DFT results

Task: estimate the DFT-r2SCAN result for a dilute Fe solute in YHf3N4 (P63/mmc).
Answer: Fe solution enthalpy 1.29 eV, heat of solution of iron at its solubility limit 1.29 eV and ΔV per Fe atom -1.7 Å³